Calculations on a molybdenum dopant on an antimony site in CsSbH2Cl8 in P-1 with r2SCAN+rVV10 with HSE06 band edges yield a N_unpaired (q = +1) of 0.00, a N_unpaired (q = 0) of 1 and a N_unpaired (q = -1) of 2. With r2SCAN with HSE06 band edges, we obtain for a hafnium interstitial in m-hafnium oxide (remark: further charges may be stable) a N_unpaired (q = +4) of 0.00, a N_unpaired (q = +3) of 1, a N_unpaired (q = +2) of 0.00, a N_unpaired (q = +1) of 1 and a N_unpaired (q = 0) of 0.00.